Simulation summary

a-InGaZnO₄ (cooling rate 270 K/ps), O atom (bonded to 2 Ga and 1 Zn; 2.75 Å from the defect) at interstitial H (charge +1; as a hydroxyl; nearest metals Ga at 2.3 Å, Ga at 2.7 Å, Zn at 2.7 Å, In at 2.8 Å and Zn at 3.0 Å)
functional: LAK on r2SCAN geometries
remark: such values missed their lab check; a learned potential made the glass
quadrupole coupling C_Q of ¹⁷O: 3.43 MHz